Computed values

GaZnTiMg in Pmmm, no. 47
functional: HSEsol
atomic volume: 15.7 Å3/atom

delta′-Ti2N in I4_1/amd, no. 141, (001)-plane biaxial strain: +1%
functional: GFN1-xTB (tight binding)
lowest optical phonon frequency at Γ (imaginary shown as negative): 190.2 1/cm

SnRbSb in R3m, no. 160
functional: DFT (PBEsol)
remark: doubtful: the gap is so narrow that the bands may be inverted
electron effective mass m*: 0.08 m0

NiCo5 in P2/m
functional: DFT (r2SCAN)
lowest optical phonon frequency at Γ (imaginary shown as negative): 122.4 1/cm

Fe4V3NbSb4 in P-43m, no. 215
functional: r2SCAN+rVV10
remark: doubtful: it includes the strain energy of another functional's geometry
formation energy: -0.14 eV/atom

PtMgLaGe2 in I-4m2, no. 119
functional: PET-OMat-S (machine-learned potential)
VRH shear modulus G: 48.33 GPa
aggregate Young's modulus Y (VRH): 122.9 GPa
elastic constant C11: 147.8 GPa
elastic constant C12: 54.64 GPa
elastic constant C13: 63.65 GPa
elastic constant C33: 148.8 GPa

Cu3Au-type Mn3Ge, [001] axis strained uniaxially by +1.2%
functional: SCAN+rVV10
total magnetic moment per atom: 1.76 μB/atom
measured: unstrained Mn3Ge (D0_22, I4/mmm): saturation moment per atom = 0.23 μB (298 K, composition Mn3.4Ge)

HfTi2Ru3Al6 in Imm2
functional: vdW-DF3-opt1
formation energy: -0.53 eV/atom